{"compound": "CuGe2P3", "space_group": "Cc, monoclinic", "method": "HSE06 hybrid DFT", "theoretical largest gap near E_F [eV]": 0.643, "theoretical occupied-unoccupied gap [eV]": 0.643, "experiment": "CuGe2P3 (phase not stated): band gap = 0.9 eV (298 K)"}
{"compound": "TaCu2TlS4", "space_group": "Pm, monoclinic", "system": "Nb atom occupying a Ta lattice site (Nb_Ta), 1 in 4", "method": "r2SCAN meta-GGA", "theoretical largest gap near E_F [eV]": 1.877, "theoretical occupied-unoccupied gap [eV]": 1.877}
{"compound": "Sr8BaAs6", "space_group": "R-3, rhombohedral", "system": "Sb atom occupying an As lattice site (Sb_As), 8.33% Sb", "method": "PBEsol+D3(BJ)", "theoretical largest gap near E_F [eV]": 0.884, "theoretical occupied-unoccupied gap [eV]": 0.884}
{"compound": "Zr3SiO8", "space_group": "I-42m, tetragonal", "system": "S atom occupying an O lattice site (S_O) (4-fold site), 1 in 32", "method": "r2SCAN meta-GGA", "theoretical largest gap near E_F [eV]": 3.629, "theoretical occupied-unoccupied gap [eV]": 3.629}
{"compound": "Mg3CdZn4O8", "space_group": "C2", "system": "Al substituting for Zn (site 2 of 3), 12.5% Al", "method": "DFT-LDA", "theoretical largest gap near E_F [eV]": 1.474, "theoretical occupied-unoccupied gap [eV]": 0.000}
{"compound": "Si2CN4", "space_group": "Aea2, orthorhombic", "system": "Ni atom occupying a Si lattice site (Ni_Si), 25% Ni", "method": "PBEsol+U", "remark": "doubtful: the moment doesn't fit the electron count, so bands are partly filled on this k-mesh", "theoretical largest gap near E_F [eV]": 2.328, "theoretical occupied-unoccupied gap [eV]": 0.000}
{"compound": "ZnS (zinc sulphide)", "space_group": "P3m1, trigonal", "system": "Si atom occupying a S lattice site (Si_S) (site 6 of 8), 1 in 24", "method": "B1WC", "remark": "doubtful: the moment doesn't fit the electron count, so bands are partly filled on this k-mesh", "theoretical largest gap near E_F [eV]": 1.178, "theoretical occupied-unoccupied gap [eV]": 0.000, "cell spin magnetic moment [μB]": 1, "max. atomic spin moment m_s [μB]": 0.201, "experiment": "undoped ZnS (zincblende, F-43m): band gap = 3.66 eV (300 K)"}
{"compound": "NaP2SbS6", "space_group": "P2_1, monoclinic", "system": "As atom occupying a P lattice site (As_P) (site 1 of 2), 1 in 8", "method": "TM", "theoretical largest gap near E_F [eV]": 2.313, "theoretical occupied-unoccupied gap [eV]": 2.313}
{"compound": "Al3In2As3Sb2", "space_group": "Imm2, orthorhombic", "method": "B3LYP", "theoretical largest gap near E_F [eV]": 1.432, "theoretical occupied-unoccupied gap [eV]": 1.432}
{"compound": "2H-BaNiO3", "space_group": "P63/mmc", "system": "Pt substituting for Ni, 1 in 6", "method": "GW (G0W0@HSE06)", "theoretical largest gap near E_F [eV]": 3.746, "theoretical occupied-unoccupied gap [eV]": 3.746}
{"compound": "Zn2CdMgSe4", "space_group": "P3m1, trigonal", "method": "HISS", "theoretical largest gap near E_F [eV]": 2.527, "theoretical occupied-unoccupied gap [eV]": 2.527}
{"compound": "Ge6SSeTe4", "space_group": "P1, triclinic", "system": "As atom occupying a Se lattice site (As_Se), 1 in 4", "method": "HSE06 hybrid DFT", "theoretical largest gap near E_F [eV]": 0.460, "theoretical occupied-unoccupied gap [eV]": 0.000}